- MnCl2(s) [R-3m], etch reaction MnCl2(s) + 2 Hacac(g) → Mn(acac)2(g) + 2 HCl(g): HSE06-D3(BJ)//r2SCAN+rVV10 (remark: only r2SCAN+rVV10 has a lab check's verdict) overall reaction energy per atom removed 2.32 eV
- F on O's site in amorphous InGaZnO4 of low density (5.53 g/cm³), at an O site originally bonded to Ga at 1.86 Å, Zn at 1.96 Å, In at 2.11 Å, Fermi level at the conduction band minimum, against ½F2 and ½O2: HISS (remark: a learned potential made the glass; not checked against measurements; one site in one model) formation energy (charge +1) -0.44 eV
- Ag [Fm-3m], Si migration by the vacancy mechanism, path: the lowest for long-range travel, on Ag's site, paired with a vacancy of Ag: PBEsol (remark: a rival form or path lies close; this method missed its lab check) lowest principal value of the saddle's elastic dipole less the ground state's orientation average (positive if it expands the crystal) 0.3 eV, middle principal value of the saddle's elastic dipole less the ground state's orientation average (positive if it expands the crystal) 1.9 eV, highest principal value of the saddle's elastic dipole less the ground state's orientation average (positive if it expands the crystal) 4.0 eV
- GaAl7N8 [Cm], La on Al's site, an ordered alloy, on the 2a site with 4 N neighbours at a mean 1.90 Å: DD-RSH-CAM (remark: less sure for a partly filled d or f shell) transition level above valence band (+2/+1) 0.32 eV, transition level below conduction band (+2/+1) 5.67 eV, transition level above valence band (+1/0) 1.19 eV, transition level below conduction band (+1/0) 4.79 eV
- aluminum- and silicon-doped Pca2_1 ZrO2 with the two dopants on 12.5% and 6.25% of the cation sites respectively and 3.12% of the O sites vacant for charge compensation, σ = 0, single SQS configuration, Zr26Al4Si2O62: r2SCAN+rVV10 (remark: the polar phase is strongly distorted; the cell is held, and may deform if free) effective polar phonon frequency 270 cm-1
- Si2ON2 [Cmc21], Sb on Si's site: G0W0@r2SCAN + r2SCAN relaxation energies (remark: an unsure finite-size correction; the host's gap may be too narrow; not converged with the cell's size; not checked against measurements) transition level above valence band (-1/-3) 6.30 eV
- MoSi2 [I4/mmm], free-standing 1.78 nm thick (101) film, 18 atomic layers, both faces Si-terminated and cut 0.99 Å above the next Mo layer: PBEsol + non-self-consistent spin-orbit coupling on rescaled r2SCAN geometries density of states at the Fermi level 0.309 states/(eV atom)
- nickeline (nickel arsenide), relaxed using the r2SCAN functional: HSE06 + Boltzmann transport with a constant mean free path (remark: the same calculation in r2SCAN missed its lab check; the lattice has imaginary phonons at 295 K in one or more functionals; the mean Hall coefficient's sign depends on the scattering that is assumed) ordinary weak-field Hall coefficient at 295 K (negative if electron-like) (field along a) 0.366 ×10⁻¹⁰ m³/C, ordinary weak-field Hall coefficient at 295 K (negative if electron-like) (field along c) -1.13 ×10⁻¹⁰ m³/C, ordinary weak-field Hall coefficient at 295 K (negative if electron-like) (averaged over directions) -0.134 ×10⁻¹⁰ m³/C
- titanium disilicide [Fddd], unsupported Ø 1.32 nm nanowire with [010] axial orientation, made, a shortest and c longest, Ti27Si54 per period, 81 atoms in total: RPBE on rescaled r2SCAN geometries (remark: this method missed its lab check on elements' work functions; partly reconstructed from the ideal cut) work function 3.93 eV
- interstitial H in amorphous In-Zn oxide (In:Zn = 1:5), 150-atom sample no. 6, Fermi level at the conduction band minimum, against ½H2: HISS (remark: a learned potential made the glass; not checked against measurements; includes a lasting rearrangement of the glass) formation energy at the most stable site (charge -1, as a hydroxyl beside two trapped electrons) 0.40 eV
- amorphous InGaO_x (In/Ga = 1/1), In atom (bonded to 6 O; 2.91 Å from the defect) at an O vacancy holding two H (charge +2; as one H on metal and a hydroxyl; the missing O was bonded to 1 In and 2 Ga; nearest metals Ga at 1.8 Å, Ga at 1.9 Å, In at 2.4 Å, Ga at 3.4 Å and In at 3.8 Å): LAK on r2SCAN geometries (remark: such values missed their lab check, which had only other elements; a learned potential made the glass) quadrupole coupling C_Q of ¹¹⁵In 173 MHz
- m-Hf0.5Zr0.5O2 (001) slab in vacuum (P21/c, 6 cation layers), alternating Hf/Zr layers, 2 substitution(s) of 2 F for one O per 27 Å² cell on each side: LDA on r2SCAN+rVV10 geometries (remark: not checked against measurements) surface energy (mean of both faces, relative to the crystal and free HF and H2O at 0 K) -1.03 J/m2, energy relative to the bulk monoclinic (P21/c) phase and free HF and H2O at 0 K -285.1 meV per cation, energy of the crystal that it was cut from relative to the bulk monoclinic (P21/c) phase 0.3 meV per cation, energy change from the bare film (per O replaced by 2 F, taking up HF and giving off H2O, negative if favorable) -2.438 eV, magnitude of the difference between its faces' vacuum levels 0.02 eV
- zinc blende silicon carbide, O(i) center, at the lowest point of the migration energy curve: r2SCAN (remark: depends on the cell's size; not checked against measurements) lowest principal value of the elastic dipole (positive if it expands the crystal) (charge 0) 2.5 eV, middle principal value of the elastic dipole (positive if it expands the crystal) (charge 0) 5.6 eV, highest principal value of the elastic dipole (positive if it expands the crystal) (charge 0) 35.7 eV
- α-alumina, Ru(i) center, overall spin moment 0 μB when the defect charge is +2, 1 μB when it is +1: r2SCAN (remark: this method missed its lab check) transition level above valence band (+2/+1) 4.58 eV, transition level below conduction band (+2/+1) 2.57 eV
- Ge4Se3S [P-1], Hf(Ge) center, ordered alloy, Wyckoff 2i, site coordination 1 S + 2 Se, d_avg = 2.53 Å: DD-RSH-CAM distance from the Hf atom to its nearest neighbour, S (charge +2) 2.60 Å, displacement of the Hf atom from the lattice site (charge +2) 0.72 Å, distance from the Hf atom to its nearest neighbour, S (charge +1) 2.50 Å, displacement of the Hf atom from the lattice site (charge +1) 0.44 Å, distance from the Hf atom to its nearest neighbour, S (charge 0) 2.45 Å, displacement of the Hf atom from the lattice site (charge 0) 0.67 Å
- gaseous Hhfac, name: hexafluoroacetylacetone (enol): ωB97M-V//ωB97X-D3(BJ) C 2p share of the extra electron's orbital in the relaxed anion 62 %, O 2p share of the extra electron's orbital in the relaxed anion 29 %, F 2p share of the extra electron's orbital in the relaxed anion 5 %, root-mean-square radius of the extra electron's orbital in the relaxed anion 1.9 Å
- gas-phase ion-pair formation e⁻ + InMe2(NSi2H6) → InMe2⁺ + NSi2H6⁻ + e⁻: B2GP-PLYP-D3(BJ)//ωB97X-D3(BJ) (remark: not checked against measurements) thermochemical threshold energy at 0 K 6.66 eV
- amorphous multicomponent oxide with In, Ga and Zn cations in a mole ratio of 5:1:6, H atom (of a hydroxyl; nearest O at 0.978 and 1.87 Å; its O has Zn at 2.08 Å (which has 4 O), Zn at 2.13 Å (5 O), Zn at 2.16 Å (5 O)) at interstitial H (charge -1; as a hydroxyl; nearest metals Zn at 2.3 Å, Zn at 2.4 Å, Zn at 2.8 Å, Zn at 2.8 Å and In at 2.8 Å): r2SCAN (remark: such values missed their lab check, which had only other elements; a learned potential made the glass; it may ionize in a larger cell; metals trap two of the electrons, and in HSE06 such forms are almost never as stable as charge +1; includes a lasting rearrangement of the glass) quadrupole coupling C_Q of ²H 0.256 MHz, field-gradient asymmetry η 0.04
- amorphous SiO2 with 4.1 OH per 100 Å² of surface, reaction O-H* + MoO2Br2 → O-MoOBr2(OH)*, surface cell area 1.45 nm²: r2SCAN+rVV10 (remark: not checked against measurements; one patch of a glass that a learned potential made; the slab has a lower form) reaction energy (from the separated reactants to the adsorbed products) -0.39 eV
- clean tungsten (110) surface, reaction [S]* + AlMe3 → Me* + [S]AlMe2* (AlMe3 = trimethylaluminium) at a full inhibitor layer of butanethiol (bound by BuSH → C4H9* + S* + ½ H2; 2.7 per nm²), at a gas pressure of 10 Pa, in a 1.48 nm² simulation cell: transition-state theory on optB88-vdW//r2SCAN+rVV10 (remark: not checked against measurements; with estimated vibrations) log10 of the rate constant of the reaction from the adsorbed state in s⁻¹ (250 °C) 1.7
- amorphous multicomponent oxide with In, Ga and Zn cations in a mole ratio of 1:3:2, Zn atom (bonded to 4 O at 1.97 to 2.14 Å), sample 5, generated by quenching, no defect introduced: LAK on r2SCAN geometries (remark: such values missed their lab check; a learned potential made the glass) quadrupole coupling C_Q of ⁶⁷Zn -18.5 MHz
- I on Te's site in free-standing monolayer 2H-MoTe2: HSE06 (remark: may be a broken-symmetry spin state; such sites, shapes and spins missed their lab check) net spin moment (charge 0) 1 μB
- gas-phase dissociative electron attachment e⁻ + GaCl(NEtMe) → GaCl⁻ + NEtMe: r2SCAN-D4//ωB97X-D3(BJ) (remark: not checked against measurements) thermochemical threshold energy at 0 K 0.52 eV
- isolated slab with 6 metal-atom layers built from bulk ferroelectric Pca21 ZrO2 in the (010) orientation, pristine surfaces, 1×2 in-plane supercell, bulk polarization along c: r2SCAN+rVV10 (remark: not checked against measurements) mean bond length of O bound to 2 cations (at the face with the lower vacuum level) 1.99 Å, mean Bader charge of O bound to 2 cations (at the face with the lower vacuum level) -1.23 e, mean bond length of O bound to 4 cations (at the face with the lower vacuum level) 2.24 Å, mean Bader charge of O bound to 4 cations (at the face with the lower vacuum level) -1.38 e